{"formula": "Rb3Hg4Bi2", "sg": "No. 12", "case": "(31-3) face", "xc": "r2SCAN+rVV10", "E_surf [J/m2]": 0.42}
{"formula": "Li3Cu13", "sg": "Im-3m", "case": "(110) surface", "xc": "r²SCAN", "E_surf [J/m2]": 1.46}
{"formula": "beta-Ca2SiO4", "sg": "P21/c", "case": "(100) surface", "xc": "r²SCAN", "E_surf [J/m2]": 1.02}
{"formula": "NaNb6Se8", "sg": "P-3", "case": "(12-30) surface", "xc": "r²SCAN", "E_surf [J/m2]": 0.83}
{"formula": "YSb3S6", "sg": "No. 11", "case": "(101) face", "xc": "r2SCAN+rVV10", "E_surf [J/m2]": 0.30}
{"formula": "BaSnO3", "sg": "R-3", "case": "(0001) surface", "xc": "r²SCAN", "E_surf [J/m2]": 0.50}
{"formula": "BaAg2O2", "sg": "No. 164", "case": "(10-11) face", "xc": "r²SCAN", "remark": "perhaps lowered by a distortion", "E_surf [J/m2]": 0.36}
{"formula": "CdSb2", "sg": "No. 98", "case": "(211) face", "xc": "r²SCAN", "E_surf [J/m2]": 0.37}
{"formula": "Hf7SiO16", "sg": "No. 1", "case": "(011) face", "xc": "r²SCAN", "E_surf [J/m2]": 1.29}
{"formula": "C40 TaSi2", "case": "(11-20) face", "xc": "r²SCAN", "E_surf [J/m2]": 2.28}
{"formula": "double perovskite Ba2CuOsO6", "case": "(101) face", "xc": "r²SCAN", "E_surf [J/m2]": 0.60}
{"formula": "cation-ordered wurtzite Zn3WN4", "case": "(120) face", "xc": "r²SCAN", "E_surf [J/m2]": 1.07}
{"formula": "Ti2ZnGe3", "sg": "No. 38", "case": "(001) face", "xc": "r²SCAN", "E_surf [J/m2]": 1.12}
{"formula": "Cu2Al2TeS3", "sg": "C2", "case": "(101) surface", "xc": "r²SCAN", "E_surf [J/m2]": 0.53}
{"formula": "proustite Ag3AsS3", "case": "(0001) face", "xc": "r²SCAN", "E_surf [J/m2]": 0.31}
{"formula": "Co2CuGe2", "sg": "Pmma", "case": "(211) surface", "xc": "r²SCAN", "E_surf [J/m2]": 1.58}